DFT results

NiSn3Pb (C2221) | r2SCAN | avg. distance from Pb to its 8 NNs 3.072 Å